Computed values

C₆H₄O₂N₂ (P1̄, no. 2) by HSE06 -> theoretical Eg^dir 2.72 eV, theoretical energy gap including spin-orbit interaction 2.68 eV
Ga₂CuGeO₆ (P1, no. 1) by HSE06 -> theoretical Eg^dir 3.84 eV